Calculated properties

With r²SCAN, we obtain for K2CdSn (Cmcm) (temperature: 300, doping: 20) a complexity factor with 10²⁰ holes per cm³ at 300 K of 1.0, a peak power factor with holes at 300 K for 10 fs of 4.1 μW/(cm K²), a peak power factor with holes at 300 K for 10 fs along the best axis of 6.2 μW/(cm K²), a ratio of the best axis's peak power factor with holes at 300 K to the worst axis's at that doping of 3.5 and a two-signed Seebeck coefficient at 300 K of 62 μV/K.